harmonic transition-state theory on r2SCAN+rVV10//rev-vdW-DF2 predicts that RuH$_{2}$(PF$_{3}$)$_{4}$* → RuH(PF$_{3}$)$_{4}$* + H* on Al/Ru-terminated RuAl(110) (remark: the same calculation in rev-vdW-DF2 missed its lab check on barriers; a pose with a barely broken bond is lower; an earlier saddle may be higher; the slab's lower magnetic state isn't used; further bonds break past the saddle) has a decadic logarithm of the forward rate coefficient in s⁻¹ at 200 °C of 13.0, a decadic logarithm of the forward rate coefficient in s⁻¹ at 300 °C of 13.1 and a decadic logarithm of the forward rate coefficient in s⁻¹ at 400 °C of 13.1. harmonic transition-state theory on r2SCAN+rVV10//rev-vdW-DF2 predicts that HCOOH* → HCO* + OH* on CO-precovered Mo(110) (7.1 CO/nm²) (lateral cell area: 1.12 nm²) (remark: the same calculation in rev-vdW-DF2 missed its lab check on clean surfaces' barriers) has a decadic logarithm of the forward rate coefficient in s⁻¹ at 200 °C of 7.7, a decadic logarithm of the forward rate coefficient in s⁻¹ at 300 °C of 8.7 and a decadic logarithm of the forward rate coefficient in s⁻¹ at 400 °C of 9.5. harmonic transition-state theory on optB88-vdW//rev-vdW-DF2 predicts that RhCl(PF3)2* dissociation to Rh(PF3)2* + Cl* on C2H5/Rh(111) with 5.1 C2H5 species/nm² (slab cell with a surface area of 1.57 nm²) (remark: the same calculation in rev-vdW-DF2 missed its lab check on clean surfaces' barriers; the barrier may be too high, as the path starts above the reactants' lowest state; no saddle was found on the path; may be too fast, as any rise to the separated fragments isn't counted) has a decadic logarithm of the forward rate coefficient in s⁻¹ at 200 °C of 10.0, a decadic logarithm of the forward rate coefficient in s⁻¹ at 300 °C of 10.7, a decadic logarithm of the forward rate coefficient in s⁻¹ at 400 °C of 11.1 and a log10 of the reactive sticking coefficient at 300 °C, neglecting site blocking by the layer of 0.0. harmonic transition-state theory on r2SCAN+rVV10//rev-vdW-DF2 predicts that the reaction CH3CHCH2* → CH3CHCH* + H* on Si/Ti-terminated C54-TiSi2(131) (axes a < b < c) (remark: the same calculation in rev-vdW-DF2 missed its lab check on barriers) has a decadic logarithm of the forward rate coefficient in s⁻¹ at 200 °C of 5.4, a decadic logarithm of the forward rate coefficient in s⁻¹ at 300 °C of 6.7, a decadic logarithm of the forward rate coefficient in s⁻¹ at 400 °C of 7.7, a log₁₀(k_−1/s⁻¹), reverse step, per site with θ = 1 for each reacting adsorbate, T = 300 °C of 5.2 and a log10 of the probability of reaction per surface impingement from the gas at 300 °C of -0.1. harmonic transition-state theory on RPBE//rev-vdW-DF2 predicts that Al(C$_{2}$H$_{5}$)$_{2}$* → Al(C$_{2}$H$_{5}$)* + C$_{2}$H$_{5}$* on the Al/Cu-terminated η2-CuAl(001) surface, indexed with b < c < a has a decadic logarithm of the forward rate coefficient in s⁻¹ at 200 °C of 9.7, a decadic logarithm of the forward rate coefficient in s⁻¹ at 300 °C of 10.3, a decadic logarithm of the forward rate coefficient in s⁻¹ at 400 °C of 10.7 and a log₁₀(k_−1/s⁻¹), reverse step, per site with θ = 1 for each reacting adsorbate, T = 300 °C of 5.7. harmonic transition-state theory on rev-vdW-DF2 gives Al–ligand bond scission on Al-terminated Ni2Al3(10-11) (Al(N(CH3)2)Cl2* → AlCl2* + N(CH3)2*) (remark: this method missed its lab check on barriers) a decadic logarithm of the forward rate coefficient in s⁻¹ at 200 °C of 3.4, a decadic logarithm of the forward rate coefficient in s⁻¹ at 300 °C of 5.2, a decadic logarithm of the forward rate coefficient in s⁻¹ at 400 °C of 6.5, a log₁₀(k_−1/s⁻¹), reverse step, per site with θ = 1 for each reacting adsorbate, T = 300 °C of 7.6 and a log10 of the probability of reaction per surface impingement from the gas at 300 °C of 0.0. harmonic transition-state theory on optB88-vdW//rev-vdW-DF2 predicts that the reaction Ru(hfac)2(CO)2* → Ru(hfac)2(CO)* + CO* on Ru(0001) precovered with 23.9 B per nm² (1.59 nm² cell, hfac: hexafluoroacetylacetonate) (remark: the same calculation in rev-vdW-DF2 missed its lab check on clean surfaces' barriers; the barrier may be too high, as the path starts above the reactants' lowest state; the search may have missed a lower arrangement of the layer; may be too fast, as any rise to the separated fragments isn't counted) has a decadic logarithm of the forward rate coefficient in s⁻¹ at 200 °C of -2.1, a decadic logarithm of the forward rate coefficient in s⁻¹ at 300 °C of 0.6, a decadic logarithm of the forward rate coefficient in s⁻¹ at 400 °C of 2.4 and a log10 of the probability of reaction per surface impingement from the gas at 300 °C of -7.8. harmonic transition-state theory on optB88-vdW//rev-vdW-DF2 gives the elementary reaction ZrI$_{4}$(ads) + SiI$_{3}$(ads) → ZrI$_{3}$(ads) + SiI$_{4}$(ads) on the Si-terminated (021) surface of ZrSi$_{2}$ in the c < a < b setting (remark: the same calculation in rev-vdW-DF2 missed its lab check on barriers; a lower path, on which other bonds change too, may exist; the barrier may be far too high, as the top wasn't joined to the reactant; no saddle, as the path falls straight to the products; further bonds break past the saddle) a log10 k$_{fwd}$ (s⁻¹ per site, unit coverages) at 200 °C of 7.7, a log10 k$_{fwd}$ (s⁻¹ per site, unit coverages) at 300 °C of 8.6, a log10 k$_{fwd}$ (s⁻¹ per site, unit coverages) at 400 °C of 9.2 and a log₁₀(k_−1/s⁻¹), reverse step, per site with θ = 1 for each reacting adsorbate, T = 300 °C of 11.9. harmonic transition-state theory on optB88-vdW//rev-vdW-DF2 predicts that dissociation of adsorbed SiHCl$_{3}$ into SiCl$_{3}$* and H* on Si-terminated TaSi$_{2}$(10$\bar{1}$2) bearing 7.9 CH$_{3}$ per nm² (lateral cell area: 1.53 nm²) (remark: the same calculation in rev-vdW-DF2 missed its lab check on clean surfaces' barriers; the surface itself rearranges; the layer has a lower arrangement that the search missed; the barrier may be too low, as DFT didn't follow the whole path; may be too fast, as any rise to the separated fragments isn't counted) has a decadic logarithm of the forward rate coefficient in s⁻¹ at 200 °C of 2.4, a decadic logarithm of the forward rate coefficient in s⁻¹ at 300 °C of 4.3 and a decadic logarithm of the forward rate coefficient in s⁻¹ at 400 °C of 5.6. harmonic transition-state theory on r2SCAN+rVV10//rev-vdW-DF2 predicts that the reaction Ni(acac)* + H* → Ni* + Hacac* on Al-terminated NiAl(100) (Hacac: acetylacetone (enol), acac: acetylacetonate) (remark: the same calculation in rev-vdW-DF2 missed its lab check on barriers; the saddle is only one stage's, and another may be higher; DFT didn't follow the whole path; an earlier saddle may be higher) has a log10 k$_{fwd}$ (s⁻¹ per site, unit coverages) at 200 °C of -8.7, a log10 k$_{fwd}$ (s⁻¹ per site, unit coverages) at 300 °C of -5.0, a log10 k$_{fwd}$ (s⁻¹ per site, unit coverages) at 400 °C of -2.4 and a log₁₀(k_−1/s⁻¹), reverse step, per site with θ = 1 for each reacting adsorbate, T = 300 °C of 0.8. harmonic transition-state theory on RPBE//rev-vdW-DF2 predicts that the reaction CHC* → C2* + H* on Ir(100) has a decadic logarithm of the forward rate coefficient in s⁻¹ at 200 °C of -0.7, a decadic logarithm of the forward rate coefficient in s⁻¹ at 300 °C of 1.7, a decadic logarithm of the forward rate coefficient in s⁻¹ at 400 °C of 3.4 and a log₁₀(k_−1/s⁻¹), reverse step, per site with θ = 1 for each reacting adsorbate, T = 300 °C of 7.7. harmonic transition-state theory on RPBE//rev-vdW-DF2 gives the reaction Ti(N(CH3)2)2Cl* → Ti(N(CH3)2)2* + Cl* on Si/Ti-terminated Ti5Si3(0001) (remark: the program warned about an electronic state) a decadic logarithm of the forward rate coefficient in s⁻¹ at 200 °C of 7.5, a decadic logarithm of the forward rate coefficient in s⁻¹ at 300 °C of 8.4, a decadic logarithm of the forward rate coefficient in s⁻¹ at 400 °C of 9.0 and a log₁₀(k_−1/s⁻¹), reverse step, per site with θ = 1 for each reacting adsorbate, T = 300 °C of 6.6. harmonic transition-state theory on rev-vdW-DF2 gives the reaction SiH4* → SiH3* + H* on Si-terminated tetragonal MoSi2(112) precovered with 16.9 F per nm² (1.24 nm² cell) (remark: this method missed its lab check on clean surfaces' barriers; the surface itself rearranges; the layer has a lower arrangement that the search missed; the layer rearranges into a higher form than its reference, and a lower one may exist; may include a further rebuilding of the surface) a decadic logarithm of the forward rate coefficient in s⁻¹ at 200 °C of -6.9, a decadic logarithm of the forward rate coefficient in s⁻¹ at 300 °C of -3.8 and a decadic logarithm of the forward rate coefficient in s⁻¹ at 400 °C of -1.7. harmonic transition-state theory on r2SCAN+rVV10//rev-vdW-DF2 predicts that CH$_{3}$C(CH$_{3}$)CH$_{3}$* → CH$_{3}$C(CH$_{2}$)CH$_{3}$* + H* on Hf/N-terminated HfN(100) (remark: the same calculation in rev-vdW-DF2 missed its lab check on barriers) has a decadic logarithm of the forward rate coefficient in s⁻¹ at 200 °C of -1.3, a decadic logarithm of the forward rate coefficient in s⁻¹ at 300 °C of 1.3, a decadic logarithm of the forward rate coefficient in s⁻¹ at 400 °C of 3.1 and a log₁₀(k_−1/s⁻¹), reverse step, per site with θ = 1 for each reacting adsorbate, T = 300 °C of 0.0. harmonic transition-state theory on optB88-vdW//rev-vdW-DF2 gives the reaction SiCl3OCH(CH2N(CH3)2)(CH3)* → dmap* + SiCl3* on Ni/Si-terminated NiSi(010) (axes b < a < c) (dmap: 1-dimethylamino-2-propoxide) (remark: the same calculation in rev-vdW-DF2 missed its lab check on barriers; the surface itself rearranges; it probably has a faster way to split; only an estimate, as no saddle converged) a decadic logarithm of the forward rate coefficient in s⁻¹ at 200 °C of 2.1, a decadic logarithm of the forward rate coefficient in s⁻¹ at 300 °C of 3.8, a decadic logarithm of the forward rate coefficient in s⁻¹ at 400 °C of 5.1, a log₁₀(k_−1/s⁻¹), reverse step, per site with θ = 1 for each reacting adsorbate, T = 300 °C of -4.2 and a log10 of the probability of reaction per surface impingement from the gas at 300 °C of -2.8. harmonic transition-state theory on r2SCAN+rVV10//rev-vdW-DF2 gives the reaction hfac* → CF3C(O)CC(CF3)O* + H* on Al/Cu-terminated θ-CuAl2(101) (hfac: hexafluoroacetylacetonate) (remark: the same calculation in rev-vdW-DF2 missed its lab check on barriers; the surface itself rearranges) a decadic logarithm of the forward rate coefficient in s⁻¹ at 200 °C of -1.3, a decadic logarithm of the forward rate coefficient in s⁻¹ at 300 °C of 1.3, a decadic logarithm of the forward rate coefficient in s⁻¹ at 400 °C of 3.1 and a log₁₀(k_−1/s⁻¹), reverse step, per site with θ = 1 for each reacting adsorbate, T = 300 °C of 1.9. harmonic transition-state theory on r2SCAN+rVV10//rev-vdW-DF2 predicts that the reaction AlH(CH3)2* → Al(CH3)2* + H* on Al-terminated γ-TiAl(110) precovered with 4.4 N(CH3)2 per nm² (1.37 nm² cell) (remark: the same calculation in rev-vdW-DF2 missed its lab check on clean surfaces' barriers; the layer rearranges into a higher form than its reference, and a lower one may exist; an adsorbed state may be short-lived; the slab's lower magnetic state isn't used) has a decadic logarithm of the forward rate coefficient in s⁻¹ at 200 °C of 13.0, a decadic logarithm of the forward rate coefficient in s⁻¹ at 300 °C of 13.1 and a decadic logarithm of the forward rate coefficient in s⁻¹ at 400 °C of 13.1. harmonic transition-state theory on optB88-vdW//rev-vdW-DF2 gives the reaction SiH4* → SiH3* + H* on Ru/Si-terminated CsCl-type RuSi(110) precovered with 14.4 Si per nm² (0.97 nm² cell) (remark: the same calculation in rev-vdW-DF2 missed its lab check on clean surfaces' barriers; the surface itself rearranges) a decadic logarithm of the forward rate coefficient in s⁻¹ at 200 °C of 2.2, a decadic logarithm of the forward rate coefficient in s⁻¹ at 300 °C of 3.8, a decadic logarithm of the forward rate coefficient in s⁻¹ at 400 °C of 4.9, a log₁₀(k_−1/s⁻¹), reverse step, per site with θ = 1 for each reacting adsorbate, T = 300 °C of 0.0 and a log10 of the probability of reaction per surface impingement from the gas at 300 °C of -7.8. harmonic transition-state theory on r2SCAN+rVV10//rev-vdW-DF2 predicts that MoO$_{2}$I$_{2}$* → MoO$_{2}$I* + I* on the Si-terminated Mo$_{5}$Si$_{3}$(110) surface (remark: the same calculation in rev-vdW-DF2 missed its lab check on barriers; close to its periodic image, so may depend on the cell's size; it probably has a faster way to split; no saddle, as the path falls straight to the products) has a decadic logarithm of the forward rate coefficient in s⁻¹ at 200 °C of 10.1, a decadic logarithm of the forward rate coefficient in s⁻¹ at 300 °C of 10.4, a decadic logarithm of the forward rate coefficient in s⁻¹ at 400 °C of 10.6, a log₁₀(k_−1/s⁻¹), reverse step, per site with θ = 1 for each reacting adsorbate, T = 300 °C of 3.6 and a log10 of the probability of reaction per surface impingement from the gas at 300 °C of 0.0. harmonic transition-state theory on rev-vdW-DF2 gives the surface reaction Si$_{2}$Cl$_{6}$(ads) → 2 SiCl$_{3}$(ads) on Si-terminated Mo$_{3}$Si(110) with 3.0 N(CH$_{3}$)$_{2}$ per nm² coadsorbed (lateral cell area: 1.35 nm²) (remark: this method missed its lab check on clean surfaces' barriers; the layer rearranges into a higher form than its reference, and a lower one may exist; no saddle was found on the path; may be too fast, as any rise to the separated fragments isn't counted) a decadic logarithm of the forward rate coefficient in s⁻¹ at 200 °C of 0.9, a decadic logarithm of the forward rate coefficient in s⁻¹ at 300 °C of 3.0, a decadic logarithm of the forward rate coefficient in s⁻¹ at 400 °C of 4.5 and a log10 of the reactive sticking coefficient at 300 °C, neglecting site blocking by the layer of -10.4. harmonic transition-state theory on rev-vdW-DF2 predicts that dissociation of adsorbed SiHCl$_{3}$ into SiCl$_{3}$* and H* on Si-terminated CoSi$_{2}$(111) bearing 3.6 CO per nm² (lateral cell area: 1.12 nm²) (remark: this method missed its lab check on clean surfaces' barriers; may be too fast, as any rise to the separated fragments isn't counted) has a decadic logarithm of the forward rate coefficient in s⁻¹ at 200 °C of 3.7, a decadic logarithm of the forward rate coefficient in s⁻¹ at 300 °C of 5.2, a decadic logarithm of the forward rate coefficient in s⁻¹ at 400 °C of 6.3 and a log10 of the reactive sticking coefficient at 300 °C, neglecting site blocking by the layer of -7.1. harmonic transition-state theory on rev-vdW-DF2 predicts that the isomerization of adsorbed cyclo[C(CH$_{3}$)(NCH$_{3}$)N(CH$_{3}$)Si] to adsorbed SiN(C(CH$_{3}$)(NCH$_{3}$))(CH$_{3}$) on the (111) facet of Ni (remark: this method missed its lab check on barriers; a bond is so stretched that an adsorbate may be little more than its pieces; the saddle has no imaginary mode on a rigid slab) has a decadic logarithm of the forward rate coefficient in s⁻¹ at 200 °C of 12.2, a decadic logarithm of the forward rate coefficient in s⁻¹ at 300 °C of 12.2 and a decadic logarithm of the forward rate coefficient in s⁻¹ at 400 °C of 12.2. harmonic transition-state theory on optB88-vdW//rev-vdW-DF2 predicts that surface Si$_{3}$H$_{8}$ splitting into SiH$_{3}$SiH$_{2}$ and SiH$_{3}$, all adsorbed, on Co/Si-terminated CoSi(100) precovered with 2.6 acac per nm² (1.56 nm² cell, acac: acetylacetonate) (remark: the same calculation in rev-vdW-DF2 missed its lab check on clean surfaces' barriers; an adsorbate has partly split; it may split as it lands) has a decadic logarithm of the forward rate coefficient in s⁻¹ at 200 °C of 1.3, a decadic logarithm of the forward rate coefficient in s⁻¹ at 300 °C of 3.3 and a decadic logarithm of the forward rate coefficient in s⁻¹ at 400 °C of 4.7. harmonic transition-state theory on r2SCAN+rVV10//rev-vdW-DF2 predicts that the reaction HCl* → Cl* + H* on Si-terminated NbSi$_{2}$(10$\bar{1}$2) precovered with 13.7 O per nm² (lateral cell area: 1.53 nm²) (remark: the same calculation in rev-vdW-DF2 missed its lab check on clean surfaces' barriers; the surface itself rearranges; the layer rearranges into a lower form than its reference; an adsorbed state may be short-lived; only a state on top of the layer, and a chemisorbed one may have been missed; the layer has a lower arrangement that the search missed; counts from the reactant's rearranged layer; the top may be too high, as its layer is in a higher form than the reactant's; may include a further rebuilding of the surface; a lower path, on which other bonds change too, may exist; no saddle, as the path falls straight to the products) has a decadic logarithm of the forward rate coefficient in s⁻¹ at 200 °C of 10.4, a decadic logarithm of the forward rate coefficient in s⁻¹ at 300 °C of 10.5 and a decadic logarithm of the forward rate coefficient in s⁻¹ at 400 °C of 10.6. harmonic transition-state theory on RPBE//rev-vdW-DF2 predicts that the dissociation of adsorbed Al(C$_{2}$H$_{5}$)$_{3}$ into adsorbed Al(C$_{2}$H$_{5}$)$_{2}$ and C$_{2}$H$_{5}$ on the Al/Ir-terminated IrAl(110) surface bearing 6.8 Cl atoms per nm² (lateral cell area: 1.02 nm²) (remark: an adsorbed state may be short-lived; it may split as it lands; the saddle is mainly another motion than the bond's breaking; may be too fast, as any rise to the separated fragments isn't counted; the reactant is unbound in this method, so this means little) has a decadic logarithm of the forward rate coefficient in s⁻¹ at 200 °C of 9.6, a decadic logarithm of the forward rate coefficient in s⁻¹ at 300 °C of 10.1 and a decadic logarithm of the forward rate coefficient in s⁻¹ at 400 °C of 10.4.